orthorhombic PtSi (100) on top of orthorhombic CaSO4 (100) by r2SCAN+rVV10 (remark: this method failed a lab check: work of separation) -> work of separation 0.73 J/m²
rhombohedral LaSb5O12 (10-14) on top of cubic Lu2Ti2O7 (110) by r2SCAN+rVV10 -> work of separation 1.31 J/m², shortest distance across 1.89 Å, interface dipole 0.30 eV
hexagonal MnBi (10-10) on top of hexagonal Cd (10-11) by r2SCAN+rVV10 -> work of separation 1.18 J/m², shortest distance across 2.88 Å, contact potential 0.29 eV
trigonal Sb2Te (0001) on top of tetragonal AgAlTe2 (101) by r2SCAN+rVV10 (remark: this method failed a lab check: work of separation) -> work of separation 0.27 J/m²
Pnma LaRhO3(110) on P63/mmc WSe2(0001) by r2SCAN+rVV10 -> work of separation 0.64 J/m², shortest distance across 2.47 Å, interface dipole -0.23 eV
hexagonal ZnO (10-10) on top of orthorhombic SrCaSn (100) by r2SCAN+rVV10 -> work of separation 1.65 J/m², shortest distance across 2.26 Å, interface dipole 1.93 eV
monoclinic As2Te3 (001) on top of cubic MgSe (100) by r2SCAN+rVV10 -> work of separation 0.36 J/m², shortest distance across 2.87 Å, interface dipole -0.03 eV
monoclinic Nb2O5 (100) on top of tetragonal Sr3SiO5 (110) by r2SCAN+rVV10 -> work of separation 1.62 J/m², shortest distance across 1.87 Å, interface dipole 2.67 eV
P63/mmc Ti(10-10) on P3121 Te(10-10) by r2SCAN+rVV10 (remark: this method failed a lab check: work of separation) -> work of separation 3.17 J/m²
rhombohedral GeTe (11-20) on top of tetragonal CuAlS2 (110) by r2SCAN+rVV10 -> work of separation 0.43 J/m², shortest distance across 2.48 Å, interface dipole -0.63 eV
Mo (110) coating on SrMoO3 (110) by r2SCAN+rVV10 -> work of separation 2.84 J/m², work of adhesion (at most twice the metal's surface energy) 2.84 J/m², contact angle 99 degrees, spacing 1.50 Å
cubic ZrC (100) on top of tetragonal W2B (211) by r2SCAN+rVV10 -> work of separation 3.47 J/m², shortest distance across 1.63 Å, contact potential -0.79 eV
Hf(0001) on CaO(001) (rock salt structure) by r2SCAN+rVV10 (remark: this method failed a lab check: a work of adhesion's change between two substrates) -> work of separation 1.09 J/m², work of adhesion (at most twice the metal's surface energy) 1.09 J/m², contact angle 120 degrees
InSe (0001) (P6_3/mmc) on top of triclinic In4Sn3O12 (001) by r2SCAN+rVV10 -> work of separation 0.32 J/m², shortest distance across 2.84 Å, interface dipole -0.39 eV
Bi (0001) coating on MgWO4 (010) by r2SCAN+rVV10 (remark: this method failed a lab check: a work of adhesion's change between two substrates) -> work of separation 0.28 J/m², work of adhesion (at most twice the metal's surface energy) 0.28 J/m², contact angle 96 degrees
hexagonal TiSe (10-10) on top of trigonal HfSe2 (0001) by r2SCAN+rVV10 (remark: this method failed a lab check: work of separation) -> work of separation 0.32 J/m²